DFT results

Q: What does HSE give for a F substitutional on O complexed with a C substitutional on O in alpha-alumina (R-3c, rhombohedral) (charge 0, spin 1/2, about C1 symmetry, nucleus: O with 4 Al at 1.84 to 1.97 Å, 2.86 Å from the atom with the most spin)?
A: The p contribution to the site's PAW-sphere spin magnetisation is 0.014 electrons.

Q: What does HSE give for a Ta substitutional on Hf complexed with a N substitutional on O in HZO (HfZrO4) (Pc, monoclinic) (polar orthorhombic phase, Hf and Zr in alternate (001) planes, charge +1, spin 1/2, on the O site with 2 Hf and 1 Zr at a mean 2.11 Å, about C1 symmetry, nucleus: O with 1 Ta at 2.07 Å, 1 Hf at 2.08 Å and 1 Zr at 2.20 Å, 2.64 Å from the atom with the most spin) (remark: this charge is never the stable one)?
A: The p contribution to the site's PAW-sphere spin magnetisation is 0.031 electrons.

Task: estimate the HSE result for a Ge substitutional on Zr complexed with an Al substitutional on Zr in m-zirconia (charge 0, spin 1/2, about C1 symmetry, nucleus: O with 1 Ge at 1.80 Å and 2 Zr at 2.26 to 2.32 Å, 2.45 Å from the atom with the most spin) (remark: a lower, rearranged state exists).
Answer: p contribution to the site's PAW-sphere spin magnetisation 0.098 electrons

Task: estimate the HSE result for a P substitutional on Si complexed with a Ga substitutional on Si in alpha-quartz silica (P3_221, trigonal) (charge +1, spin 1/2, about C1 symmetry, nucleus: O with 2 Si at 1.59 to 1.64 Å, 2.59 Å from the atom with the most spin) (remark: HSE06, which gave the structure, may spread the hole too far).
Answer: p contribution to the site's PAW-sphere spin magnetisation 0.033 electrons

Q: What does HSE give for Ti on Hf's site next to a vacancy of Hf in HfSiO4 (I41/amd) (charge -1, spin 1/2, about C1 symmetry, nucleus: O with 1 Si at 1.69 Å and 1 Hf at 2.36 Å, with the most spin) (remark: this charge is never the stable one)?
A: The p contribution to the site's PAW-sphere spin magnetisation is 0.692 electrons.

Q: What does HSE give for an O vacancy complexed with a N substitutional on O in C-type yttrium oxide (charge 0, spin 1/2, about C1 symmetry, nucleus: O with 4 Y at 2.18 to 2.35 Å, 6.21 Å from the atom with the most spin)?
A: The p contribution to the site's PAW-sphere spin magnetisation is 0.006 electrons.

Task: estimate the HSE result for an Au substitutional on Ge in rutile germanium dioxide (charge -1, spin 1, about D2h symmetry, nucleus: O with 2 Ge at 1.82 to 1.84 Å and 1 Au at 2.08 Å, 2.08 Å from the atom with the most spin, mean of 4 alike).
Answer: p contribution to the site's PAW-sphere spin magnetisation 0.129 electrons

Q: What does HSE give for a Ti substitutional on Hf complexed with a Lu substitutional on Hf in baddeleyite-type hafnium oxide (charge 0, spin 1/2, about C1 symmetry, nucleus: O with 1 Ti at 2.08 Å and 2 Hf at 2.23 to 2.27 Å, with the most spin)?
A: The p contribution to the site's PAW-sphere spin magnetisation is 0.663 electrons.

Task: estimate the HSE result for an In substitutional on Ga complexed with a F substitutional on N in wurtzite gallium nitride (charge +1, spin 1/2, about Cs symmetry, nucleus: N with 3 Ga at 1.92 Å and 1 In at 2.12 Å, 2.12 Å from the atom with the most spin) (remark: this charge is never the stable one).
Answer: p contribution to the site's PAW-sphere spin magnetisation 0.053 electrons

Task: estimate the HSE result for Sc on Si's site in Si2N2O (Cmc21) (charge +1, spin 1, about C1 symmetry, nucleus: O with 2 Si at 1.61 to 1.64 Å, 2.64 Å from the atom with the most spin).
Answer: p contribution to the site's PAW-sphere spin magnetisation 0.023 electrons